Within LDA, ScInN2 (space group C2/m) is found to have an atomic volume of 11.7 Å³/atom. Ba2SnTiO6 (space group Amm2, #38) (biaxially strained by +1% in the (001) plane) was studied in PBEsol, where its atomic volume equals 13.7 Å³/atom. Within PBEsol, Al3As2Sb (space group P3m1, #156) (-1.5% [0001] uniaxial strain) is found to have an atomic volume of 24.8 Å³/atom. Within PET-OMat-S (machine-learned potential), Sb2S (space group Cmce, #64) (pressure: 6 GPa) (remark: doubtful: it relaxed to a cell whose proportions differ from the given one's by over 8%) is found to have an atomic volume of 23.5 Å³/atom.